| compound | space group | case | theory | result |
|---|---|---|---|---|
| Sn3Ge5Se5Te3 | Pm | - | HSEsol | computed largest spacing between adjacent energy levels near the Fermi level 0.930 eV; computed energy separation between the highest filled and lowest empty states 0.930 eV |
| SrPtAl2 | R-3m | (11-20) face, 4.3 Å thick | r²SCAN | electron work function 2.80 eV |